## AuPd8V2 [C2/m], Mössbauer signal from 197Au nuclei
r2SCAN results
Au quadrupole splitting: -0.52 mm/s
Vzz at the Au nucleus: -4.66 ×10²¹ V/m²
EFG asymmetry (Au): 0.52

## IrRuNi [Imm2], Mössbauer signal from 193Ir nuclei
r2SCAN results
Ir quadrupole splitting: -1.03 mm/s
Vzz at the Ir nucleus: -6.67 ×10²¹ V/m²
EFG asymmetry (Ir): 0.03

## InAuMg2Ba [I4mm], Mössbauer signal from 197Au nuclei
r2SCAN results
Au quadrupole splitting: -1.08 mm/s
Vzz at the Au nucleus: -10.2 ×10²¹ V/m²
EFG asymmetry (Au): 0.00

## IrNiY2Si4 [Amm2], Mössbauer signal from 193Ir nuclei
r2SCAN results
Ir quadrupole splitting: 0.54 mm/s
Vzz at the Ir nucleus: 3.25 ×10²¹ V/m²
EFG asymmetry (Ir): 0.68

## AuPd2RhSc4 [R-3m], Mössbauer signal from 197Au nuclei
r2SCAN results
Au quadrupole splitting: -0.04 mm/s
Vzz at the Au nucleus: -0.39 ×10²¹ V/m²
EFG asymmetry (Au): 0.00

## IrCa5 [Pnma], Mössbauer signal from 193Ir nuclei
r2SCAN results
Ir quadrupole splitting: 0.91 mm/s
Vzz at the Ir nucleus: 5.85 ×10²¹ V/m²
EFG asymmetry (Ir): 0.17

## IrYB4 [Cmmm], Mössbauer signal from 193Ir nuclei
r2SCAN results
Ir quadrupole splitting: 0.52 mm/s
Vzz at the Ir nucleus: 3.30 ×10²¹ V/m²
EFG asymmetry (Ir): 0.35

## SnAuNd [P63mc], Mössbauer signal from 197Au nuclei
r2SCAN results
Au quadrupole splitting: 0.89 mm/s
Vzz at the Au nucleus: 8.42 ×10²¹ V/m²
EFG asymmetry (Au): 0.00

## TlAuThTe3 [Cmcm], 197Au Mössbauer spectrum
r2SCAN+rVV10 results
Au quadrupole splitting: -0.45 mm/s
Vzz at the Au nucleus: -4.22 ×10²¹ V/m²
EFG asymmetry (Au): 0.22

## Zn2Ir4FeTi [P4/mmm], Mössbauer signal from 193Ir nuclei
r2SCAN results
Ir quadrupole splitting: -0.47 mm/s
Vzz at the Ir nucleus: -3.03 ×10²¹ V/m²
EFG asymmetry (Ir): 0.24

## IrFeMn6 [P4/mmm], Mössbauer signal from 193Ir nuclei
r2SCAN results
Ir quadrupole splitting: -0.78 mm/s
Vzz at the Ir nucleus: -4.90 ×10²¹ V/m²
EFG asymmetry (Ir): 0.46

## IrCu5Cl12 [C2/m], Mössbauer signal from 193Ir nuclei
r2SCAN+rVV10 results
Ir quadrupole splitting: 1.17 mm/s
Vzz at the Ir nucleus: 7.51 ×10²¹ V/m²
EFG asymmetry (Ir): 0.27